First-principles data

r²SCAN predicts that Rb2HfCl2I4 in C2/m, no. 12 has a lowest optical phonon at the zone centre (negative if imaginary) of 11.10 cm⁻¹.
HSE06 predicts that InScAu2Si2 in P-6m2 (remark: without LO-TO splitting) has a highest zone-center phonon of 315 cm-1.
HSE06+D3(BJ) predicts that ZrSn2S3Se3 in P3m1 (+0.5% biaxial strain in the (0001) plane) has a volume of 23.2 Å³/atom.
r²SCAN gives KTlO2 in P-3m1, no. 164 a formation energy of -1.15 eV/atom.
r²SCAN predicts that KGaGe in P63/mmc, no. 194 has a hole mass (harmonic mean over directions) of 0.072 m_e.
optB88-vdW gives Sc8Si5C in I-4 a density of states within about 0.4 eV of the Fermi level of 0.499 states/eV per atom.
PET-OMat-S (machine-learned potential) predicts that Nb5Pd in Cmmm has a lowest optical phonon at the zone centre (negative if imaginary) of 111.8 cm⁻¹.
r²SCAN predicts that ScNi2Si in P63/mmc, no. 194 has a resistivity at 300 K of 13.6 μΩ cm.
r²SCAN predicts that ZrVCr4 in F-43m, no. 216 has a density of 7.090 g/cm³, a mean distance to the nearest neighbour of 2.573 Å, a lattice constant a of 6.897 Å, a mean distance from Zr to its 16 nearest neighbours of 2.892 Å and a mean distance from V to its 16 nearest neighbours of 2.890 Å.
HISS predicts that TlSbF4 in C2, no. 5 (+2% equibiaxial strain in (001), other strain components zero) has a computed smallest direct gap of 5.890 eV.
BLYP gives YAlO2S in P4mm (remark: without LO-TO splitting) a highest zone-center phonon of 583 cm-1.
Stillinger-Weber (force field) predicts that CdHg3Zn2Se6 in Cm, no. 8 has a transverse speed of sound in a polycrystal of 1.809 km/s and an elastic Debye temperature of 203.4 K.